| Crystal | Space group | System | Method | Remark | Result |
|---|---|---|---|---|---|
| α-quartz silicon(IV) oxide | - | carbon-sulfur pair (C$_{Si}$–S$_{O}$), charge 0, atom: S with 1 C at 1.86 Å and 1 Si at 2.09 Å, part of the defect | r2SCAN ΔSCF | such values missed their lab check, which had only other elements | core-level S 2p binding-energy shift (relative to S on O's site at charge 0) 0.16 eV; initial-state part of the S 2p shift (relative to S on O's site at charge 0) 0.34 eV; final-state (screening) part of the S 2p shift (relative to S on O's site at charge 0) -0.18 eV |
| 2H-MoS2 | P63/mmc | P on S's site, 2H polytype, at the measured lattice, charge -1, atom: S with 3 Mo at 2.39 Å, 3.2 Å from the defect | r2SCAN ΔSCF | such values missed their lab check, which had only other elements | core-level S 2p binding-energy shift (relative to the perfect crystal) -0.47 eV; initial-state part of the S 2p shift (relative to the perfect crystal) -0.49 eV; final-state (screening) part of the S 2p shift (relative to the perfect crystal) 0.02 eV |
| 2H-WS2 | P63/mmc | N on S's site next to a vacancy of S, 2H polytype, at the measured lattice, charge +1, atom: S with 3 W at 2.37 to 2.42 Å, 3.3 Å from the defect | PBEsol ΔSCF on r2SCAN geometries | such values missed their lab check, which had only other elements | core-level S 2p binding-energy shift (relative to the perfect crystal) 0.51 eV |
| Si (elemental silicon) | - | sulfur on a lattice site (S$_{Si}$), charge +2, atom: S with 4 Si at 2.43 Å, part of the defect | PBEsol ΔSCF on r2SCAN geometries | such values missed their lab check, which had only other elements; one k-point can split like atoms by about 0.3 eV; less sure, as charge may have moved towards the hole | core-level S 2p binding-energy shift (relative to S on Si's site at charge 0) 1.26 eV |
| ZnO (zinc monoxide) | - | sulfur-vacancy pair (S$_{O}$–V$_{Zn}$), charge 0, atom: S with 1 O at 1.76 Å and 2 Zn at 2.36 Å, part of the defect | r2SCAN ΔSCF | such values missed their lab check, which had only other elements | core-level S 2p binding-energy shift (relative to S on O's site at charge 0) 1.51 eV; initial-state part of the S 2p shift (relative to S on O's site at charge 0) 1.64 eV; final-state (screening) part of the S 2p shift (relative to S on O's site at charge 0) -0.13 eV |